Computed values

tetragonal Ir2ZrAl (space group P4/mmm) by DFT (r2SCAN) -> unscreened plasma frequency 6.25 eV, vF,rms 7.74 ×10⁵ m/s, resistivity–mean free path product (ρλ) 10.6 ×10⁻¹⁶ Ω m², lowest plasma frequency ωp 5.98 eV, ωp,max 6.77 eV, best-axis ρλ 8.92 ×10⁻¹⁶ Ω m²
orthorhombic C4H4N6 (space group Fdd2) by r2SCAN+rVV10 -> average atomic basin volume of carbon from Bader analysis 11.0 Å^3, average atomic basin volume of hydrogen from Bader analysis 5.5 Å^3, average atomic basin volume of nitrogen from Bader analysis 12.8 Å^3